clean Co(0001) single-crystal surface, ordered monolayer of the phosphonic acid C2H7O3P (R-PO(OH)2 → RPO3H* + ½ H2, R = ethyl), Γ = 4.76 molecules nm⁻², 1/cell by r2SCAN+rVV10 on rev-vdW-DF2 geometries (remark: not checked against measurements; uncertain by about 0.2 μB) -> change in the ferromagnetic slab's spin moment on coating 0.3 μB per molecule